Computed values

With r²SCAN, we obtain for the (11-22) surface plane of LuNi5 (space group P6/mmm) an electron work function of 4.2 eV.

Calculations on Pd4Pt4Sn (space group I4/mmm) (start: PBEsol) with G0W0 from PBEsol yield an excited-electron lifetime at 2 eV from one-shot GW on top of PBEsol of 6.3 fs, a hot-electron inelastic scattering length at 2 eV by G0W0 starting from PBEsol of 5.4 nm, a hole lifetime at 2 eV (G0W0 on PBEsol) of 2.4 fs, a hot-hole inelastic scattering length at 2 eV by G0W0 starting from PBEsol of 0.6 nm and a hot-electron inelastic scattering length at 5 eV by G0W0 starting from PBEsol of 1.84 nm.

With r²SCAN+rVV10, we obtain for the (103) surface of SrRh2Sb2 (space group P4/nmm) an electron work function of 3.9 eV.

Calculations on LaMnInO5 (space group Pbam) with r²SCAN+U yield a theoretical density of 6.23 g cm⁻³ and an energy relative to the most stable decomposition products of -3 meV atom⁻¹.

With r²SCAN, we obtain for rosenhahnite (Ca3Si3O8(OH)2) a compression modulus of 82 GPa.

Calculations on Cs2InH5 (space group P4/mmm) with r²SCAN+rVV10 yield a compression modulus of 18 GPa.

Calculations on RaGa4O7 (space group Pnma) with r²SCAN yield a theoretical density of 5.93 g cm⁻³, an energy relative to the most stable decomposition products of 12 meV atom⁻¹ and an atomisation energy per atom of 5.00 eV/atom.

With r²SCAN+rVV10, we obtain for In2TeS2 (space group I41md) a dh of 1.2 pC/N, a minimum principal piezoelectric strain coefficient for a field along the polar axis of -4.8 pC/N, a max. piezoelectric shear coefficient d_shear of 11.9 pC/N and a largest squared coupling factor of the thickness-shear mode of 2.9 %.

With phonons alone in r²SCAN, at 300 K, we obtain for BaSrZn (space group P4/nmm) an electron MFP at 300 K (r²SCAN, incl. SOC correction if any) of 5.6 nm and a resistivity due to phonon scattering at 300 K, calculated with the r2SCAN functional and any correction for spin-orbit interaction of 42.41 μΩ cm.

Calculations on Ba2S3 (space group I4_1md) (temperature: 300, grain: 20, mass of: S, mass: 8.0) with Boltzmann equation in r²SCAN, with S's mass set to 8 yield a directionally averaged κL at 300 K from the r2SCAN phonon BTE with one element's mass altered of 1.04 W/mK, a lattice thermal conductivity along the most conductive direction at 300 K (BTE, r2SCAN, atomic mass of one element changed) of 1.22 W/mK, a lowest directional κL at 300 K (r2SCAN, phonon BTE, mass of one element altered) of 0.68 W/mK, a lattice thermal conductivity anisotropy κ_max/κ_min at 300 K with one element's mass changed (BTE, r2SCAN) of 1.78, an isotopically pure average lattice thermal conductivity at 300 K (r2SCAN, BTE, one element's mass changed) of 1.04 W/mK and a mean phonon Γ/ω at 300 K (r2SCAN BTE, atomic mass of one species altered) of 7.11 %.

Calculations on PdCu8 (space group I4/mmm) with r²SCAN yield a r2SCAN plasma frequency of 7.03 eV, a r2SCAN square-wire resistivity ρ (w = 8 nm, T = 300 K) of 9.8 μΩ cm, a phonon-limited resistivity at 77 K from the Ziman formula (r2SCAN) of 0.35 μΩ cm, a τ_Drude (300 K, r2SCAN) of 40.7 fs, a phonon-limited temperature coefficient of resistivity α (r2SCAN, 300 K) of 0.365 % per K and an electrical resistivity anisotropy ratio (max/min) of 1.22.

Calculations on CsTlHg2S4 (space group I222) with r²SCAN, harmonic yield a lowest zone-center optical phonon frequency from r2SCAN (imaginary modes shown as negative) of 29 cm^-1, a frequency of the top phonon branch at Γ at the r2SCAN level, ignoring LO-TO splitting of 353 cm^-1, a DFT (r2SCAN) frequency of the lowest-lying period-doubling lattice mode (imaginary taken as negative) of 24 cm^-1, a frequency of the most unstable phonon mode from r2SCAN (negative, or 0 if all modes are stable) of 0 cm^-1, an ω_max (r2SCAN) of 366 cm^-1 and a r²SCAN mean phonon frequency of 144 cm^-1.

With r²SCAN, we obtain for the (017) surface plane of Mg4In3 (space group Immm) a specific surface energy of 0.5 J/m2.

Calculations on sphalerite-type CdSe with evGW0 from r²SCAN yield a minimum direct band gap (evGW0) of 1.79 eV. Experiment gives it a band gap of 1.7 eV (zincblende, 300 K).

Calculations on double perovskite Ba2InNbO6 (carriers: electrons) with HSE yield a minimum eigenvalue of the electron effective mass tensor at the HSE06 level of 2.39 m0, a maximum eigenvalue of the electron effective mass tensor at the HSE06 level of 2.39 m0, an assured electron density-of-states effective mass (HSE06) of 5.46 m0, a HSE06 conduction-band complexity factor of 4.2, an assured HSE06 conduction-band complexity factor of 4.2 and a smallest HSE06-calculated vertical energy difference between the electron band and the next band near the CB edge of 0.00 eV.

With r²SCAN with independent particles and HSE06's gap, we obtain for orthorhombic Ca2Si (gap: HSE06, wavelength: 589, thickness: 500) a spread of the absorption onset energy E_onset between polarisations of 0.51 eV, a linear absorption coefficient at a wavelength of 589 nm of 48.48 per μm, a photovoltaic efficiency limit for an absorber thickness of 500 nm of 17.0 % and an independent-particle electronic dielectric constant of 12.69.

Calculations on Na2MnTeO6 (space group R3) with r²SCAN+U yield a modulus of rigidity of 47 GPa and a Young modulus of 121 GPa.

Calculations on MgAu2 (space group Cmcm) with r²SCAN+rVV10 yield a ΔEf of -0.5 eV/atom.

Calculations on SmMgAl4 (space group F-43m) with the free ion's multiplets yield a 300 K effective moment of the f-block ion in the free-ion limit of 1.6 μB.

With Ziman's formula (on r²SCAN's electron-phonon coupling, with PBEsol's spin-orbit correction), we obtain for Hf2ZnAl3 (space group R-3m) a d ln ρe-ph/dT at T = 300 K (r2SCAN, SOC-corrected where applicable) of 0.372 % per K.

With r²SCAN, we obtain for BiScO3 (space group R3c) a highest principal lattice thermal conductivity (LTC) at 300 K from an r2SCAN phonon BTE calculation of 3.48 W/mK.

Calculations on TlLuTe2 (space group R-3m) with MPB, on r²SCAN+rVV10 with the gap of HSE06 yield a min. pitch of two adjacent waveguides operating at 1310 nm of 1013 nm.

Calculations on the (101) surface plane of Gd2ReO5 (space group P4/n) with r²SCAN yield a specific surface energy of 1.1 J/m2.

With r²SCAN, we obtain for TiV2Cr (space group Immm) a modulus of rigidity of 54 GPa and a Young modulus of 139 GPa.